Computed values

1. Hf$_2$InPd$_3$ (P$\bar{3}$m1), (10$\bar{1}$0) slab, 4.0 Å thick film: DFT-HSE06 work function 3.9 eV
2. Cu2SnBi (P-3m1), (10-10) surface, 3.7 Å film: DFT-r2SCAN surface energy 0.5 J/m²
3. Mg$_5$PtZn$_4$ (P4/mmm), neutral $\mathrm{V_{Zn}}$ (8-fold site), 40 atoms per supercell, pure elements as reference: DFT-PBEsol formation energy 0.4 eV
4. Al$_3$CoNb$_2$ (P6$_3$/mmc), (10$\bar{1}$0) slab, 4.4 Å thick film: PBEsol+SOC density of states within about 0.2 eV of the Fermi level 0.872 states/eV per atom, largest spin moment on one atom 0.471 μB, largest orbital moment on one atom, in size 0.041 μB
5. PdSrTe (P$\bar{6}$m2), (11$\bar{2}$0) slab, 4.6 Å thick film: PET-MAD-S 1.6 (machine-learned potential) surface energy 0.7 J/m²
6. AlGe$_2$V$_8$ (C2/m): DFT-r2SCAN formation energy -0.3 eV per atom
7. CrV$_{11}$ (Cmmm), (010) slab, 18.8 Å thick film: DFT-PBEsol surface energy 2.7 J/m²
8. MgLaSc2Pd4 (R-3m), (11-20) surface, 6.8 Å film: r2SCAN+D3(BJ)-ATM (remark: doubtful: it includes the strain energy of another functional's geometry) surface energy 1.4 J/m²